DFT results

At the r2SCAN level, the (101̄1) facet of BaTiGe₃O₉ (P6̄c2) shows a surface energy of 1.23 J m-2. According to r2SCAN, the (111) surface of Cu19Sn16 (P1) has a surface energy of 0.87 J m-2. According to r2SCAN+rVV10, the (33-1) surface of RbYBr4 (C2/c) has a surface energy of 0.17 J m-2. According to r2SCAN, the (201̄) facet of Mn₂NbS₆ (C2/m) has a surface energy of 0.04 J m-2. At the r2SCAN level, the (001) surface of Ta3Os2 (Cmm2) shows a surface energy of 3.07 J m-2. At the r2SCAN level, the (001) facet of Mn₄Ru₃Ga₂ (P1̄) shows a surface energy of 1.98 J m-2. At the r2SCAN+rVV10 level, the (103) facet of MgAs₄ (P4₁2₁2) shows a surface energy of 0.80 J m-2. At the r2SCAN+rVV10 level, the (111) facet of Na₂Pb₃Br₈ (C2/m) shows a surface energy of 0.22 J m-2.